Calculated properties

## amorphous Ga-Zn mixed oxide with a molar Ga-to-Zn ratio of 5:1, O atom (bonded to 3 Ga; 3.91 Å from the defect) at interstitial H (charge -1; as a hydroxyl; nearest metals Ga at 2.3 Å, Ga at 2.4 Å, Ga at 2.6 Å, Ga at 2.7 Å and Zn at 3.1 Å)
LAK on r2SCAN geometries results
remark: such values missed their lab check; a learned potential made the glass; metals trap two of the electrons
electric quadrupole coupling constant C_Q of the O-17 nucleus: 4.51 MHz

## amorphous multicomponent oxide with In, Ga and Zn cations in a mole ratio of 3:2:1, O atom (bonded to 2 In and 1 Zn; to 2 In and 2 Zn without the defect; 3.17 Å from the defect) at an O vacancy (charge +2; the missing O was bonded to 1 In, 1 Ga and 2 Zn; nearest metals Ga at 2.3 Å, Zn at 2.3 Å, Zn at 2.5 Å, In at 2.6 Å and Zn at 3.1 Å)
LAK on r2SCAN geometries results
remark: such values missed their lab check; a learned potential made the glass
electric quadrupole coupling constant C_Q of the O-17 nucleus: 4.73 MHz

## amorphous In-Ga mixed oxide with a molar In-to-Ga ratio of 2:1, O atom (bonded to 1 In and 2 Ga; 3.27 Å from the defect) at interstitial H (charge -1; as a hydroxyl; nearest metals In at 2.5 Å, Ga at 2.7 Å, In at 2.8 Å, In at 2.8 Å and Ga at 2.9 Å)
HSE06 on r2SCAN geometries results
remark: such values missed their lab check; a learned potential made the glass; it may ionize in a larger cell; metals trap two of the electrons, and in HSE06 such forms are almost never as stable as charge +1; includes a lasting rearrangement of the glass
electric quadrupole coupling constant C_Q of the O-17 nucleus: 5.66 MHz

## amorphous multicomponent oxide with In, Ga and Zn cations in a mole ratio of 1:2:1, O atom (bonded to 2 Ga and 1 Zn; 3.86 Å from the defect) at interstitial H (charge -1; as a hydroxyl; nearest metals Ga at 2.4 Å, Ga at 2.4 Å, In at 2.8 Å, Ga at 2.9 Å and Ga at 3.0 Å)
r2SCAN meta-GGA results
remark: such values missed their lab check; a learned potential made the glass; it may ionize in a larger cell; metals trap two of the electrons, and in HSE06 such forms are almost never as stable as charge +1; includes a lasting rearrangement of the glass
electric quadrupole coupling constant C_Q of the O-17 nucleus: 4.90 MHz
asymmetry ηQ of the quadrupole coupling tensor: 0.31

## amorphous In-Zn mixed oxide with a molar In-to-Zn ratio of 2:1, O atom (bonded to 4 In at 2.11 to 2.33 Å), defect-free, melt-quenched sample 3
r2SCAN with semicore states results
remark: such values missed their lab check; a learned potential made the glass; the sign means little, as η is near 1
electric quadrupole coupling constant C_Q of the O-17 nucleus: 2.22 MHz

## amorphous In-Ga mixed oxide with a molar In-to-Ga ratio of 1:5, O atom (bonded to 1 In and 3 Ga at 1.92 to 2.27 Å), defect-free, melt-quenched sample 7
r2SCAN with semicore states results
remark: such values missed their lab check; a learned potential made the glass
electric quadrupole coupling constant C_Q of the O-17 nucleus: -1.89 MHz

## amorphous Ga-Zn mixed oxide with a molar Ga-to-Zn ratio of 1:5, O atom (bonded to 1 Ga and 3 Zn; 2.60 Å from the defect) at interstitial H (charge -1; as H on metal; nearest metals Zn at 1.7 Å, Ga at 1.8 Å, Zn at 2.2 Å, Zn at 3.0 Å and Zn at 3.1 Å)
HSE06 on r2SCAN geometries results
remark: such values missed their lab check; a learned potential made the glass; usually not the lowest form at this charge; the sign means little, as η is near 1
electric quadrupole coupling constant C_Q of the O-17 nucleus: -2.57 MHz

## amorphous multicomponent oxide with In, Ga and Zn cations in a mole ratio of 2:3:1, O atom (bonded to 1 In and 2 Ga; 3.88 Å from the defect) at an O vacancy with one H 2.6 Å away (charge -1; as H on metal; the missing O was bonded to 3 In; the metals nearest to the vacant site are In at 1.5 Å, In at 2.0 Å, In at 2.3 Å, Ga at 3.1 Å and Zn at 3.2 Å)
r2SCAN meta-GGA results
remark: such values missed their lab check; a learned potential made the glass; metals trap two of the electrons, and in HSE06 such forms are almost never as stable as charge +1
electric quadrupole coupling constant C_Q of the O-17 nucleus: -5.58 MHz
asymmetry ηQ of the quadrupole coupling tensor: 0.84

## amorphous In-Zn mixed oxide with a molar In-to-Zn ratio of 1:5, O atom (bonded to 2 In and 2 Zn at 1.93 to 2.29 Å), defect-free, melt-quenched sample 4
LAK on r2SCAN geometries results
remark: such values missed their lab check; a learned potential made the glass
electric quadrupole coupling constant C_Q of the O-17 nucleus: 1.57 MHz

## amorphous In-Ga oxide (In:Ga = 1:1), O atom (neighbours Ga at 1.87 Å (which has 5 O), In at 2.09 Å (5 O), In at 2.12 Å (5 O); 2.28 Å from the defect) at an O vacancy (charge +2; the missing O was bonded to 2 In and 2 Ga; nearest metals Ga at 2.0 Å, Ga at 2.1 Å, In at 2.4 Å, In at 2.5 Å and Ga at 3.2 Å)
r2SCAN meta-GGA results
remark: such values missed their lab check; a learned potential made the glass; the sign means little, as η is near 1
electric quadrupole coupling constant C_Q of the O-17 nucleus: 3.84 MHz
asymmetry ηQ of the quadrupole coupling tensor: 0.90

## amorphous In-Ga oxide (In:Ga = 3:1), O atom (bonded to 3 In and 1 Ga at 1.89 to 2.28 Å), defect-free, quenched sample 5
LAK on r2SCAN geometries results
remark: such values missed their lab check; a learned potential made the glass
electric quadrupole coupling constant C_Q of the O-17 nucleus: 1.55 MHz

## amorphous In-Zn oxide (In:Zn = 1:1), O atom (bonded to 4 In at 2.13 to 2.32 Å), defect-free, quenched sample 7
r2SCAN with semicore states results
remark: such values missed their lab check; a learned potential made the glass
electric quadrupole coupling constant C_Q of the O-17 nucleus: -3.10 MHz

## amorphous In-Zn mixed oxide with a molar In-to-Zn ratio of 5:1, O atom (bonded to 3 In and 1 Zn; 3.11 Å from the defect) at an O vacancy (charge +2; the missing O was bonded to 3 In; nearest metals In at 2.5 Å, In at 2.6 Å, In at 2.6 Å, In at 3.4 Å and In at 3.4 Å)
r2SCAN meta-GGA results
remark: such values missed their lab check; a learned potential made the glass
electric quadrupole coupling constant C_Q of the O-17 nucleus: 3.18 MHz
asymmetry ηQ of the quadrupole coupling tensor: 0.84

## a-InGaZnO4 (cooling rate 3 K/ps), O atom (bonded to 1 In, 1 Ga and 1 Zn; 3.52 Å from the defect) at interstitial H (charge +1; as a hydroxyl; nearest metals Ga at 2.4 Å, Zn at 2.5 Å, In at 2.9 Å, Zn at 3.0 Å and Ga at 3.3 Å)
LAK on r2SCAN geometries results
remark: such values missed their lab check; a learned potential made the glass
electric quadrupole coupling constant C_Q of the O-17 nucleus: 4.57 MHz

## amorphous Ga-Zn oxide (Ga:Zn = 2:1), O atom (bonded to 2 Ga and 1 Zn; 3.47 Å from the defect) at an O vacancy (charge +2; the missing O was bonded to 2 Ga and 1 Zn; nearest metals Zn at 2.6 Å, Zn at 3.0 Å, Ga at 3.1 Å, Ga at 3.2 Å and Ga at 3.6 Å)
r2SCAN meta-GGA results
remark: such values missed their lab check; a learned potential made the glass
electric quadrupole coupling constant C_Q of the O-17 nucleus: 5.31 MHz
asymmetry ηQ of the quadrupole coupling tensor: 0.49

## amorphous multicomponent oxide with In, Ga and Zn cations in a mole ratio of 1:4:1, O atom (bonded to 2 Ga and 2 Zn at 1.87 to 2.20 Å), defect-free, melt-quenched sample 4
r2SCAN with semicore states results
remark: such values missed their lab check; a learned potential made the glass
electric quadrupole coupling constant C_Q of the O-17 nucleus: -3.97 MHz

## amorphous multicomponent oxide with In, Ga and Zn cations in a mole ratio of 3:1:1, O atom (bonded to 3 In and 1 Zn; 2.88 Å from the defect) at an O vacancy holding one H (charge -1; as H on metal; the missing O was bonded to 3 In and 1 Ga; nearest metals Ga at 1.6 Å, In at 1.8 Å, In at 2.3 Å, In at 2.7 Å and In at 3.4 Å)
r2SCAN meta-GGA results
remark: such values missed their lab check; a learned potential made the glass; metals trap two of the electrons, and in HSE06 such forms are almost never as stable as charge +1
electric quadrupole coupling constant C_Q of the O-17 nucleus: 2.76 MHz
asymmetry ηQ of the quadrupole coupling tensor: 0.77

## amorphous multicomponent oxide with In, Ga and Zn cations in a mole ratio of 1:3:6, O atom (bonded to 4 Zn at 1.93 to 2.07 Å), defect-free, melt-quenched sample 8
LAK on r2SCAN geometries results
remark: such values missed their lab check; a learned potential made the glass
electric quadrupole coupling constant C_Q of the O-17 nucleus: 1.03 MHz

## amorphous multicomponent oxide with In, Ga and Zn cations in a mole ratio of 5:1:6, O atom (bonded to 1 In, 1 Ga and 2 Zn; 2.47 Å from the defect) at an O vacancy with one H 2.7 Å away (charge -1; as H on metal; the missing O was bonded to 2 In and 2 Zn; the metals nearest to the vacant site are In at 1.7 Å, Zn at 1.9 Å, In at 2.0 Å, Zn at 2.7 Å and Ga at 3.6 Å)
r2SCAN meta-GGA results
remark: such values missed their lab check; a learned potential made the glass; it may ionize in a larger cell; metals trap two of the electrons, and in HSE06 such forms are almost never as stable as charge +1
electric quadrupole coupling constant C_Q of the O-17 nucleus: 1.47 MHz
asymmetry ηQ of the quadrupole coupling tensor: 0.75

## amorphous Ga-Zn mixed oxide with a molar Ga-to-Zn ratio of 1:1, O atom (bonded to 1 Ga and 2 Zn; 2.79 Å from the defect) at an O vacancy (charge 0; the missing O was bonded to 1 Ga and 2 Zn; nearest metals Zn at 1.4 Å, Ga at 1.7 Å, Zn at 1.9 Å, Ga at 3.1 Å and Ga at 3.4 Å)
r2SCAN meta-GGA results
remark: such values missed their lab check; a learned potential made the glass
electric quadrupole coupling constant C_Q of the O-17 nucleus: 4.16 MHz
asymmetry ηQ of the quadrupole coupling tensor: 0.39

## amorphous In-Ga oxide (In:Ga = 1:2), O atom (bonded to 1 In and 2 Ga at 1.85 to 2.10 Å) (the higher in coupling of 2 such), defect-free, quenched sample 7
LAK on r2SCAN geometries results
remark: such values missed their lab check; a learned potential made the glass
electric quadrupole coupling constant C_Q of the O-17 nucleus: 4.82 MHz

## amorphous multicomponent oxide with In, Ga and Zn cations in a mole ratio of 10:1:1, O atom (bonded to 3 In and 1 Zn at 2.03 to 2.21 Å), defect-free, melt-quenched sample 7
r2SCAN with semicore states results
remark: such values missed their lab check; a learned potential made the glass
electric quadrupole coupling constant C_Q of the O-17 nucleus: 2.08 MHz

## amorphous multicomponent oxide with In, Ga and Zn cations in a mole ratio of 4:1:1, O atom (bonded to 3 In and 1 Zn at 2.11 to 2.21 Å), defect-free, melt-quenched sample 7
LAK on r2SCAN geometries results
remark: such values missed their lab check; a learned potential made the glass
electric quadrupole coupling constant C_Q of the O-17 nucleus: 2.35 MHz

## amorphous In-Zn mixed oxide with a molar In-to-Zn ratio of 1:2, O atom (bonded to 4 In at 2.16 to 2.21 Å), defect-free, melt-quenched sample 3
LAK on r2SCAN geometries results
remark: such values missed their lab check; a learned potential made the glass; the sign means little, as η is near 1
electric quadrupole coupling constant C_Q of the O-17 nucleus: 1.12 MHz